DFT results

Formula; Symmetry; System; Theory; Remark; Result
TlKTe(010); Pnma, #62; -; r2SCAN+rVV10; -; surface energy 0.30 J/m2
OsRuSi₄(110); Cmce, #64; -; r2SCAN meta-GGA; -; work function 4.94 eV
AuCsSi₂Cl₆; Pa-3, #205; -; r2SCAN meta-GGA; -; bulk modulus 8 GPa
SnAuCa(100); F-43m, #216; -; r2SCAN meta-GGA; -; work function 3.82 eV
Y₂NCl₂; P-3m1, #164; -; r2SCAN+D4; -; bulk modulus 41 GPa
Au₄Pd₃Bi₂Te₆; P-3m1, #164; -; r2SCAN meta-GGA; -; volume 24.7 Å³/atom
NiNbTe₅; Cmcm, #63; -; r2SCAN+rVV10; -; "shear modulus 18 GPa; Young's modulus 47 GPa"
MgNiO2; P4/mmm; temperature: 300, grain: 20; r2SCAN+U; -; "share of the heat-carrying phonons' scattering that is by four-phonon collisions at 300 K by the Boltzmann equation in r2SCAN+U 7.3 %; free path beyond which half of the heat is carried at 300 K by the Boltzmann equation in r2SCAN+U 287.8 nm"
Y₃S₄; Pm-3m, #221; -; r2SCAN meta-GGA; -; "density 3.98 g/cm³; energy above competing phases 94 meV/atom; cohesive energy 5.74 eV/atom; states at Fermi level 0.20 per eV per atom"
PtLuP; F-43m, #216; -; HSEsol; -; "density 11.98 g/cm³; energy above competing phases 352 meV/atom"
Al₃LaPb₂O₈; Pn-3m, #224; -; r2SCAN meta-GGA; -; electronic permittivity by r2SCAN 3.62
ZrMgTe₂IBr; P3m1, #156; -; r2SCAN+rVV10; -; volume 31.1 Å³/atom
MoSc₃O₆; R-3, #148; -; Boltzmann equation in r2SCAN+U; without scattering by spins; "ratio of the best direction's lattice thermal conductivity to the worst's at 300 K by the Boltzmann equation in r2SCAN+U 1.05; lattice thermal conductivity in its worst direction at 300 K by the Boltzmann equation in r2SCAN+U 12.33 W/(m K); mean lattice thermal conductivity in r2SCAN+U at 300 K 12.5 W/(m K)"
InAl2Sb3; Imm2; -; full matrix elements in PBEsol, on HSE06's bands; -; hole mobility from full matrix elements 550 cm²/(V s)
AgLaOTe; P4/nmm, #129; -; an optimally tuned hybrid with spin-orbit coupling; -; calculated band gap 2.43 eV
Re₂WO₆; P4₂/mnm, #136; -; r2SCAN meta-GGA; -; "largest atomic moment 0.56 μB; magnetisation 0.00 T; size of the spin polarisation at Fermi level 0.00 %; lead of parallel spins over the best other order -15 meV per magnetic atom"